Simulation summary

| formula | space group | system | functional | remark | result |
|---|---|---|---|---|---|
| AgCdAsS3 | Cc | - | optB88-vdW | - | V/N 22.6 Å³/atom |
| WGeSi(100) | I4mm | film thickness 6.5 Å | DFT (PBEsol) | - | surface energy γ 2.60 J/m² |
| potassium aluminum molybdate (KAlMo2O8) | P-3m1 | - | HSE06@PBE | - | theoretical Eg 5.73 eV |
| strontium stannate (SrSnO3) | Imma | oxygen-site nitrogen (N_{O}) (3-fold site), substitution level 1/24 | DFT (PBE) | - | energy of substitution 5.09 eV |
| Re2N(10-10) | P6_3/mmc | film thickness 7.4 Å | DFT (PBEsol) | - | surface energy γ 3.08 J/m² |
| LiPd2Sn(110) | Fm-3m | film thickness 6.7 Å | PET-OMAD-S (machine-learned potential) | - | surface energy γ 0.95 J/m² |
| Si8Ge3C | Pm | - | GFN1-xTB (tight binding) | doubtful: the cell and its end members may not have kept one structure | formation energy referenced to the Pm phases of Si2C and Si2Ge 119.2 meV atom⁻¹ |
| Hg3Zn2CdS3Se3(10-10) | P31m | film thickness 18.5 Å | r2SCAN meta-GGA | - | electron affinity 4.78 eV |